DFT results

DFT-r2SCAN gives LaRh2Al2 (I4/mmm) a second-order elastic constant C11 of 168 GPa, a second-order elastic constant C12 of 90.7 GPa, a second-order elastic constant C13 of 83.9 GPa, a second-order elastic constant C33 of 193 GPa, a second-order elastic constant C44 of 34.1 GPa and a second-order elastic constant C66 of 45.5 GPa.
r2SCAN+rVV10 gives SrCuAlTe3 (P21/m) a Cu quadrupolar coupling constant CQ (absolute value) of 8.81 MHz, a frequency of the uppermost Cu NQR line of 4.65 MHz, an Al-site Vzz of -1.37 ×10²¹ V/m², an asymmetry parameter of the electric field gradient at Al of 0.20, an Al quadrupolar coupling constant CQ (absolute value) of 4.87 MHz and a frequency of the uppermost Al NQR line of 1.45 MHz.